compound, space group, theory, result
RbHgFe₂Cl₈, C2/m, r2SCAN+U+rVV10, electron effective mass at 5° from [101] 0.63 m_e; effective electron mass in the b direction 0.67 m_e; electron effective mass at 21° from [10−1] 0.90 m_e
Ba3Co4Sn16, I4/mmm, r2SCAN meta-GGA, absolute value of the spin moment μ_S at the Co site (SOC included) 0.21 μ_B; net μ_spin (SOC) 0.70 μB per formula unit
RbPd2Se3, R-3m, r2SCAN+rVV10, energy above the hull (EAH) 0.0 meV/atom; atomisation energy per atom 3.66 eV/atom; density 5.72 g cm⁻³
Li₂Ni₃GaO₈, C2/m, HSE06 hybrid DFT, largest sphere-integrated Ni moment magnitude 0.87 μ_B
YCuAuGe₂, I-4m2, r2SCAN meta-GGA, formation energy from the elements -0.5 eV/atom
C₁₀H₁₃ClN₂O₄S, C2/m, r2SCAN+rVV10, size of the Cl NMR quadrupolar coupling C_Q 70.1 MHz; highest NQR transition frequency for Cl 35.1 MHz
C₈H₁₂CuN₆O₄, P-1, r2SCAN+rVV10 shifted to the HSE06 gap, long-wavelength index of refraction 1.69; clamped-ion dielectric permittivity ε(∞) 2.87; 589 nm refractive index 1.73; Δn(λ → ∞) 0.134; birefringence (λ = 589 nm) 0.165; Abbe's number 23
LaNiCu2, P-1, r2SCAN meta-GGA, elastic constant C24 3.5 GPa; elastic constant C25 6.5 GPa; elastic constant C26 3.7 GPa; elastic constant C34 -4.5 GPa; elastic constant C35 -3.9 GPa; elastic constant C36 4.8 GPa